Calculated properties

formula; space group; system; theory; result; experiment
GaPtU; P-62m, hexagonal; -; HISS; calculated band gap 0.00 eV; band gap 0 eV (ZrNiAl type, a metal, no gap)
Pb2Ge8Se3STe6; Cm; -; r²SCAN; formation enthalpy -0.16 eV atom⁻¹; -
Nb3ScBa4O12; Im-3m, cubic; -; PBEsol+DMFT; "largest paramagnetic-state d-shell local moment at long times 0.279 μB; largest instantaneous d-shell magnetic moment 1.438 μB"; -
PtIr3Zr2Si4; C222, orthorhombic; hafnium dopant on a zirconium site, 1/6 substitution; HSE12s; density of states within about 0.4 eV of the Fermi energy 0.274 states/eV per atom; -